DFT results

Compound & Case & Functional & Remark & Result \\
\hline
bare (0001)-oriented Ru & band of the C-C stretch of CH bonded to two C (mixed with the bend of CH bonded to two C and Ru; C-C stretch of CH bonded to two C and Ru; one mode per cell) at the reacting site before the step C5H5* + H* → CpH (earlier: CpH dissociates at a bond to H), 1.0 nm² cell & DFT-PBEsol & - & bond length averaged over the stretching bonds 1.455 Å \\
amorphous InGaZnO$_4$ with a surface OH density of 6.9 nm⁻² & band of the Al-O stretch of OH bonded to Al (mixed with the skeletal bend at Ga bonded to five O; the lower in wavenumber of 2 such; one mode per cell) at the reacting site after the step O-AlMe(OiPr)* + H2O → O-Al(OH)(OiPr)* + CH4 (earlier: AlMe2(OiPr) monomer binds at O-H and loses Me as CH4), 1.2 nm² cell & rev-vdW-DF2 & one small patch, and a learned potential made the glass; the product may have lower forms & bond length averaged over the stretching bonds 1.718 Å \\
TiN(111) terminated with a complete NH layer continuing the N sublattice & band of the N-H stretch of hydrogen-bonded NH bonded to three Ti (2 modes per cell) at the reacting site after the step N-H* + MoO2Cl2 → N-MoO2Cl* + HCl, 0.9 nm² cell & r²SCAN+rVV10 & an idealized termination; the product may have lower forms & bond length averaged over the stretching bonds 1.019 Å; Cartesian interatomic force constant along the bond 40.2 eV/Å²; length of the H···O hydrogen bond 2.19 Å \\
α-cristobalite SiO2(101) with 4.9 single silanols per nm² & band of the Si-O stretch of OH bonded to Si (mixed with the bend of OH bonded to Si; motion of the slab's own bonds; the lower in wavenumber of 2 such; one mode per cell) at the reacting site before the step O-Hf(C5H5)2Cl* + H2O → O-Hf(C5H5)2(OH)* + HCl (earlier: HfCp2Cl2 binds at O-H and loses Cl as HCl), 1.6 nm² cell & rev-vdW-DF2 & - & bond length averaged over the stretching bonds 1.641 Å \\
bare (111)-oriented Rh & band of the symmetric Rh-O stretch of O bonded to C and three Rh (mixed with the skeletal bend at Rh bonded to O and 9 Rh; one mode per cell) at the reacting site before the step OMe* + H* → MeOH (earlier: MeOH dissociates at a bond to H), 1.0 nm² cell & DFT-PBEsol & - & bond length averaged over the stretching bonds 2.125 Å \\
hydroxylated MgO(111), with 13.1 bridging OH per nm² & band of the antisymmetric C-H stretch of CH3 bonded to N (3 modes per cell) at the reacting site after the step O-H* + Hf(NMe2)4 → O-Hf(NMe2)3* + HNMe2, 0.9 nm² cell & r²SCAN+rVV10 & the product may have lower forms & bond length averaged over the stretching bonds 1.095 Å; Cartesian interatomic force constant along the bond 28.9 eV/Å² \\
NH$_2$/H-terminated GaN(10$\bar{1}$0) (one NH$_2$ on each surface Ga, one H on each surface N) & band of the antisymmetric Ga-N stretch of NH bonded to three Ga (mixed with the Ga-N stretch of NH2 bonded to Ga; 11 modes per cell), 1.0 nm² cell & DFT-PBEsol & - & bond length averaged over the stretching bonds 1.949 Å \\
β-phase Si$_3$N$_4$ (0001) surface with areal densities of 6.0 NH$_2$/nm² and 6.0 NH/nm² & band of the C-H stretch of CH bonded to two C (5 modes per cell) at the reacting site after the step N-H* + SiPh(OMe)3 → N-SiPh(OMe)2* + MeOH, 1.5 nm² cell & rev-vdW-DF2 & the product may have lower forms & bond length averaged over the stretching bonds 1.095 Å \\
bare Ge(100), with buckled dimers (p(2×2)) & band of the Ge-O stretch of O bonded to Ge and Mo (one mode per cell) at the reacting site after the step MoO2Cl* → MoO2* + Cl* (earlier: MoO2Cl2 dissociates at its bond to Cl), 1.3 nm² cell & DFT-PBEsol & the product may have lower forms & bond length averaged over the stretching bonds 1.887 Å \\
bare (111)-oriented Ir & band of the symmetric Ir-O stretch of O bonded to three Ir (one mode per cell) at the reacting site after the step RuO4 → RuO3* + O*, 1.0 nm² cell & DFT-PBEsol & the product may have lower forms & bond length averaged over the stretching bonds 2.043 Å \\
OH-terminated Si(111) (one OH per surface Si atom) & band of the O-H stretch of OH bonded to Hf and Si (2 modes per cell) at the reacting site after the step O-H* + HfCl4 → O-HfCl3* + HCl, 1.2 nm² cell & r²SCAN+rVV10 & an idealized termination; the product may have lower forms & bond length averaged over the stretching bonds 0.970 Å; Cartesian interatomic force constant along the bond 46.1 eV/Å² \\
NH$_2$/H-terminated AlN(10$\bar{1}$0) (one NH$_2$ on each surface Al, one H on each surface N) & band of the antisymmetric N-H stretch of hydrogen-bonded NH2 bonded to Al and Hf (one mode per cell) at the reacting site after the step N-H* + N-Hf(NH2)3* → (N)2Hf(NH2)2* + NH3 (earlier: HfCl4 binds at N-H and loses Cl as HCl, then NH3 replaces the grafted group's Cl with NH2, releasing HCl (three times)), 0.9 nm² cell & rev-vdW-DF2 & the product may have lower forms & bond length averaged over the stretching bonds 1.035 Å \\
hydroxylated monoclinic HfO2(-111), with 2.3 terminal OH and 2.3 bridging OH per nm² & band of the symmetric C-O stretch of O bonded to C and Hf (mixed with the C-C stretch of C bonded to C and two O; one mode per cell) at the reacting site after the step OH* + CF3COOH → O2CCF3* + H2O, 1.3 nm² cell & rev-vdW-DF2 & the product may have lower forms & bond length averaged over the stretching bonds 1.267 Å \\
hydroxylated wz-ZnO(0001) with 5.6 OH per nm² in bridging positions & band of the O-H stretch of OH bonded to three Zn (3 modes per cell) at the reacting site before the step O-H* + HfCl4 → O-HfCl3* + HCl, 1.1 nm² cell & rev-vdW-DF2 & the slab has an unscreened polarization field & bond length averaged over the stretching bonds 0.972 Å \\
otherwise clean Si0.75Ge0.25(001)-2×1 & band of the Si-H stretch of SiH bonded to three Si (one mode per cell) at the reacting site before the step Cl* + H* → HCl(g) (at the two atoms of one dimer (Si-Cl and Si-H)), 2.4 nm² cell & r²SCAN+rVV10 & - & bond length averaged over the stretching bonds 1.490 Å; Cartesian interatomic force constant along the bond 16.4 eV/Å² \\
hydroxylated hexagonal La$_2$O$_3$(0001) surface with 10.0 OH/nm² & band of the O-H stretch of weakly hydrogen-bonded OH bonded to three La (the lower in wavenumber of 2 such; one mode per cell) at the reacting site after the step O-H* + HfCl4 → O-HfCl3* + HCl, 1.2 nm² cell & DFT-PBEsol & one of several forms of this termination; the product may have lower forms & bond length averaged over the stretching bonds 0.984 Å \\
hydroxylated α-Al$_2$O$_3$(0001) slab bearing 15.3 bridging OH per square nanometer of surface & band of the Al-O stretch of OH bonded to two Al and Ru (one mode per cell) at the reacting site after the step Ru(chd)(CO)3 → Ru(chd)(CO)2* + CO (chd = 1,3-cyclohexadiene), 1.4 nm² cell & rev-vdW-DF2 & the product may have lower forms & bond length averaged over the stretching bonds 1.877 Å \\
bare (110)-oriented Mo & band of the antisymmetric C-H stretch of CH3 bonded to N (2 modes per cell) at the reacting site before the step NMe2* → NMe* + CH3* (earlier: NMe2 is adsorbed alone), 1.1 nm² cell & r²SCAN+rVV10 & - & bond length averaged over the stretching bonds 1.098 Å; Cartesian interatomic force constant along the bond 28.4 eV/Å² \\
bare Al(111) & band of the Al-N stretch of N bonded to Al, two C and Hf (mixed with the motion of the slab's own bonds; one mode per cell) at the reacting site after the step Hf(NMe2)4 → Hf(NMe2)3* + NMe2*, 1.1 nm² cell & r²SCAN+rVV10 & the product may have lower forms & bond length averaged over the stretching bonds 2.029 Å; Cartesian interatomic force constant along the bond 3.8 eV/Å²; relative contribution of the named vibration to the band 29 % \\